DFT results

non-crystalline In-Ga oxide with In and Ga in a 1:5 molar ratio
functional: r²SCAN
remark: a learned potential made the glass
share of linked metal-oxygen polyhedra that share a corner: 84 %
share of linked metal-oxygen polyhedra that share an edge: 16 %
share of linked metal-oxygen polyhedra that share a face: 0 %

amorphous Ga2O3
functional: r²SCAN
remark: a learned potential made the glass
share of linked metal-oxygen polyhedra that share a corner: 85 %
share of linked metal-oxygen polyhedra that share an edge: 15 %
share of linked metal-oxygen polyhedra that share a face: 0 %